Calculated properties

Calculations on CsSn2Cl6 [Fm-3m] with r2SCAN+rVV10 yield an E_form of -1.4 eV/atom. Calculations on Ga10WO15Se2 [Pm] with HSE06+D3 yield an E_form of -1.8 eV/atom.